1. Tm2Cr5Ni12 in R-3m: PBE lattice constant a 8.242 Å, lattice constant c 12.22 Å
2. Mg2SnGeN4 in Pc, +1.5% biaxial strain in the (100) plane: PBE mean electron effective mass 0.18 electron masses
3. rhombohedral Al4NAs3 in R3m: GFN1-xTB (tight binding) volume 19.2 Å³ per atom
4. orthorhombic ordered In0.5Al0.5P0.75Sb0.25 in Amm2: vdW-DF-cx formation energy -0.26 eV per atom